Computed values

crystal  space group  method  result
Ga2IrZr6  P-62m, hexagonal  r²SCAN  nearest-neighbour Zr–Ir distance 2.67 angstrom; nearest-neighbour Zr–Ga distance 2.95 angstrom
Ga3Li2SbO8  R-3m, rhombohedral  HSE06  calculated E_g 4.72 eV
Rh2CoGe4  C2/m, monoclinic  r²SCAN  Co 3d projected DOS at the Fermi level (states/eV per Co atom) 0.49; Rh 4d projected DOS at the Fermi level (states/eV per Rh atom) 0.43; Ge 4s projected DOS at the Fermi level (states/eV per Ge atom) 0.030; Ge 4p projected DOS at the Fermi level (states/eV per Ge atom) 0.24
CoPrSi  P4/nmm, tetragonal  r²SCAN  mean Bader charge on praseodymium atoms 1.25 e; mean Bader charge on cobalt atoms -0.56 e; mean Bader charge on silicon atoms -0.69 e
C9H11O3N  P1  r2SCAN+rVV10  number of electrons in occupied 2p states per N atom 3.6; N 2p-band center vs. VBM (occupied states) -5.92 eV
Ti6WSn  Amm2  r²SCAN  volume 17.3 Å^3/atom
Zn2NiZr  Pmmn, orthorhombic  r²SCAN  optical absorption per unit volume of a small spherical particle in water between 400 and 700 nm 20 μm²/μm³; optical absorption per unit volume of a small spherical particle in water between 700 and 1350 nm 5.6 μm²/μm³
Zn5Ti  Immm, orthorhombic  r²SCAN  max. atomic-sphere spin moment m_s 0.87 μB
ZnAuTi6  Pm-3, cubic  r²SCAN  bulk modulus B 129 GPa
Ba5Ge2N6  C2/c  r²SCAN  hole effective mass along a direction 11° from [10−1] 3.0 m_0; effective mass of holes in the b direction 5.1 m_0; hole effective mass along a direction 6° from [101] 5.8 m_0
Cs2MoBr2F4  I4/mmm  r2SCAN+U+rVV10  hull distance 10 meV atom⁻¹; mass density 4.47 g cm⁻³
Mo4V3Nb  P4/mmm, tetragonal  r²SCAN  nearest-neighbour V–Mo distance 2.67 angstrom; nearest-neighbour Nb–Mo distance 2.70 angstrom
ZnNi4La2As3  P-4m2, tetragonal  r²SCAN  mean Bader charge on lanthanum atoms 1.54 e; mean Bader charge on nickel atoms -0.22 e; mean Bader charge on zinc atoms 0.06 e; mean Bader charge on arsenic atoms -0.76 e
SrIr6Si4  P-6m2  r²SCAN  optical dielectric constant (real part, 633 nm) 10; imaginary part of the dielectric constant at a wavelength of 633 nm 21
Pd12Mn3Zr  P4/mmm, tetragonal  r²SCAN  Zr 4d projected DOS at the Fermi level (states/eV per Zr atom) 0.41; Mn 3d projected DOS at the Fermi level (states/eV per Mn atom) 0.19; Pd 4d projected DOS at the Fermi level (states/eV per Pd atom) 0.60
NiY6S5  C2/m, monoclinic  r²SCAN  electric field gradient V_zz at Ni 1.77 ×10²¹ V/m²; asymmetry parameter η of the Ni EFG tensor 0.95; unsigned quadrupole coupling constant (QCC) of Ni 6.94 MHz; frequency of the uppermost Ni NQR line 3.96 MHz
SrGeP  P4/nmm, tetragonal  r2SCAN+rVV10  volume 25.9 Å^3/atom
Ir5MgSc2B2  P4/mbm, tetragonal  r²SCAN  resistivity–mean free path product along the worst axis 26.6 ×10⁻¹⁶ Ω m²
alpha-strontium cyanamide  -  GW (G₀W₀@r2SCAN)  calculated E_g 5.96 eV
Pd5Sb  Cmmm  r²SCAN  mean Bader charge on palladium atoms -0.14 e; mean Bader charge on antimony atoms 0.72 e
HfYP2  R-3m, rhombohedral  r²SCAN  electric field gradient V_zz at Y 0.64 ×10²¹ V/m²; asymmetry parameter η of the Y EFG tensor 0.00; electric field gradient V_zz at Hf -3.43 ×10²¹ V/m²; asymmetry parameter η of the Hf EFG tensor 0.00; unsigned quadrupole coupling constant (QCC) of Hf 279 MHz; frequency of the uppermost Hf NQR line 59.9 MHz
LaPd4Cu  P-6m2  r²SCAN  volume 17.9 Å^3/atom
ZnRuCa2N  P4/mmm, tetragonal  r²SCAN  unscreened Drude plasma energy 4.41 eV; minimum unscreened plasma energy over polarizations 3.16 eV; lowest plasmon energy 8.88 eV; plasmonic quality factor −ε_1/ε_2 at 633 nm 0.54; percentage of solar radiation absorbed by an opaque slab 37 %; light transmittance τ_v of a 10 nm layer 33 %
AgInO5Se  C2/c, monoclinic  r²SCAN  average electron effective mass 0.35 m_0